DFT results

gas-phase reaction [BMe2(NH2)]2 → 2 BMe2(NH2) by ωB97M(2)//PBE0-D3(BJ) (remark: not checked against measurements) -> enthalpy of dissociation at 298 K 46.1 kJ mol⁻¹
gas-phase reaction [InMeCl2]2 → 2 InMeCl2 by PBE0-D3(BJ) -> enthalpy of dissociation at 298 K 127.8 kJ mol⁻¹, reaction entropy ΔS$_r$ (298 K, 1 bar) 167 J/(mol K)
gas-phase reaction [AlCl2(OtBu)]2 → 2 AlCl2(OtBu) by CCSD(T)//PBE0-D3(BJ) (remark: not checked against measurements) -> enthalpy of dissociation at 298 K 311.4 kJ mol⁻¹
gas-phase reaction [Cd(NMe2)2]2 → 2 Cd(NMe2)2 by CCSD(T)//PBE0-D3(BJ) (remark: not checked against measurements) -> enthalpy of dissociation at 298 K 140.7 kJ mol⁻¹
the gas-phase reaction Nb3F15 → 3 NbF5 by PBE0-D3(BJ) (remark: not checked against measurements) -> ΔH$_{diss}$(298 K) 158.0 kJ mol⁻¹, reaction entropy ΔS at T = 298 K and p = 1 bar 338 J/(mol K)
gas-phase reaction [V(SMe)4]2 → 2 V(SMe)4 by ωB97M(2)//PBE0-D3(BJ) (remark: not checked against measurements; a ground state's spin is unsure) -> enthalpy of dissociation at 298 K 141.4 kJ mol⁻¹
gas-phase reaction [Ga(NMe2)]2 → 2 Ga(NMe2) by CCSD(T)//PBE0-D3(BJ) (remark: not checked against measurements) -> enthalpy of dissociation at 298 K 89.2 kJ mol⁻¹
the gas-phase reaction [Ga(NH2)]2 → 2 Ga(NH2) by PBE0-D3(BJ) (remark: not checked against measurements) -> enthalpy of dissociation at 298 K 86.8 kJ mol⁻¹, reaction entropy ΔS$_r$ (298 K, 1 bar) 164 J/(mol K)
gas-phase reaction [BHMe2]2 → 2 BHMe2 by ωB97M-V//PBE0-D3(BJ) in PySCF (remark: not checked against measurements) -> enthalpy of dissociation at 298 K 95.1 kJ mol⁻¹
gas-phase reaction B2H6 → 2 BH3 by ωB97M-V//PBE0-D3(BJ) (remark: not checked against measurements) -> ΔH$_{diss}$(298 K) 165.6 kJ mol⁻¹
gas-phase reaction [BMeCl2]2 → 2 BMeCl2 by PBE0-D3(BJ) (remark: not checked against measurements; the dimer is a loose pair) -> enthalpy of dissociation at 298 K 11.1 kJ mol⁻¹, reaction entropy ΔS$_r$ (298 K, 1 bar) 139 J/(mol K)
gas-phase reaction [TaMe5]2 → 2 TaMe5 by r2SCAN-D4//PBE0-D3(BJ) (remark: not checked against measurements; the dimer is a loose pair) -> enthalpy of dissociation at 298 K 9.5 kJ mol⁻¹